Calculated properties

[r2SCAN] Ta segregated at the Σ5 (310)[001] symmetric tilt grain boundary in bcc Mo, substituted for the most compressed Mo atom, one solute atom per 0.78 nm² of grain boundary (remark: this method missed its lab check): segregation energy from a substitutional site in bulk Mo (negative if bound) = 0.08 eV